Computed values

According to r2SCAN on r2SCAN+rVV10 geometries, a surface Si atom (bonded to 6 Ni and Si, and to Ti of the adsorbate; 1.4 Å below the adsorbate-free surface's top heavy atom) beside reacted TiI4 (split into I2Ti (on Ni and Si), I (on Si) and I (on Ni)) on bare (010) surface of NiSi (space group Pnma, b < a and b < c) (0.89 nm⁻² coverage) (remark: the thin slab distorts; the surface is metastable, as it has a lower form; other products may be lower) has a Bader charge of Si (ground state) of 0.34 e and a Bader charge of Si (with the core hole, counting its charge) of -0.45 e. At the r2SCAN on r2SCAN+rVV10 geometries level, a Si atom (in SiH2; bonded to 2 H, and to 3 Ta of the surface) of the adsorbed product of the step SiH2Cl* → SiH2* + Cl* (earlier: SiH2Cl2 dissociates at its bond to Cl) on clean (110) surface of tantalum (0.81 nm⁻² coverage) (remark: the product may have lower forms) shows a Bader charge of Si (ground state) of 0.52 e, a Bader charge of Si (with the core hole, counting its charge) of -0.21 e and an adsorbate's gain of Bader electrons with the core hole (which overstates the charge transfer) of 1.12. At the r2SCAN on r2SCAN+rVV10 geometries level, a surface Si atom (bonded to 3 Co and 3 Si, and to C of the adsorbate; level with the adsorbate-free surface's top heavy atom; one of 2 alike) beside reacted InMe3 (split into CH3In (on Co and Si), CH3 (on Co and Si) and CH3 (on Si)) on bare CoSi2(111) slab whose topmost trilayer is Si–Co–Si (0.91 nm⁻² coverage) (remark: other products may be lower) shows a Bader charge of Si (ground state) of 1.03 e, a Bader charge of Si (with the core hole, counting its charge) of 0.00 e and a range of the initial-state Si 2p3/2 shifts over the like atoms (highest less lowest) of 0.06 eV. At the r2SCAN on r2SCAN+rVV10 geometries level, a Si atom (bonded to O and 3 C) of intact adsorbed SiMe3(OH) on clean (111) surface of copper (1.14 nm⁻² coverage) shows a Bader charge of Si (ground state) of 2.89 e.